Simulation summary

| crystal | symmetry | functional | result |
|---|---|---|---|
| Mg2CoCl6 | P-31m | r2SCAN+U+rVV10 | m_e* (∥ ab) 18 m0 |
| C18H34N4NiO14 | P-1 | r2SCAN+rVV10 | m_e*[010] 3.6 m0 |
| calcium thiocyanate (Ca(SCN)2) | C2/c | r²SCAN | m_e*[010] 0.84 m0; effective electron mass at 18° to the a direction 4.0 m0; electron effective mass at 18° from c* 7.7 m0 |
| Ni2CoCl6 | C2/m | r2SCAN+U+rVV10 | m_e*[010] 12 m0 |
| Zn2Sn2Sb3As | C2 | r2SCAN+rVV10 | effective electron mass at 19° to the a direction 0.024 m0; m_e*[010] 0.030 m0; electron effective mass at 19° from c* 0.044 m0 |
| K2UO2I4 | C2/m | r2SCAN+rVV10 | m_e*[010] 9.6 m0; conduction-band effective mass at 25° from [101] 49 m0 |
| C15H14BrNO4 | P1 | r2SCAN+rVV10 | electron effective mass at 18° from the b axis 4.2 m0; conduction-band effective mass at 13° from [101] 6.3 m0; conduction-band effective mass at 16° from [11−1] 12 m0 |
| NaCa3Sb2H | Immm | r2SCAN+rVV10 | electron effective mass m_e* along the c direction 0.52 m0; m_e*[010] 0.58 m0; m_e*[100] 1.0 m0 |
| KBa4Ti5O14F | P4/mmm | r²SCAN | m_e* (∥ ab) 0.62 m0; electron effective mass m_e* along the c direction 5.3 m0 |
| SrAgScTe3 | C2/m | r2SCAN+rVV10 | m_e*[010] 0.37 m0; electron effective mass m_e* along the c direction 0.39 m0; m_e* (⊥ bc) 1.1 m0 |
| IrSF | R3m | r2SCAN+rVV10 | m_e* (∥ ab) 2.7 m0; electron effective mass m_e* along the c direction 1.6 m0 |
| CaYAgTe3 | C2/m | r2SCAN+rVV10 | electron effective mass m_e* along the c direction 0.25 m0; m_e*[010] 0.30 m0; m_e* (⊥ bc) 1.1 m0 |
| calcite-type vanadium borate | - | r2SCAN+U | m_e* (∥ ab) 4.1 m0; electron effective mass m_e* along the c direction 2.0 m0 |
| K3H2At3 | P-1 | r2SCAN+rVV10 | conduction-band effective mass at 15° from [1−10] 0.35 m0; conduction-band effective mass at 29° from [110] 0.36 m0; conduction-band effective mass at 3° from [11−1] 0.85 m0 |
| TlSe-type TlInS2 | I4/mcm | r2SCAN+rVV10 | m_e* (∥ ab) 0.56 m0; electron effective mass m_e* along the c direction 0.27 m0 |
| matlockite-type barium fluoroiodide | - | r2SCAN+rVV10 | m_e* (∥ ab) 0.38 m0; electron effective mass m_e* along the c direction 0.95 m0 |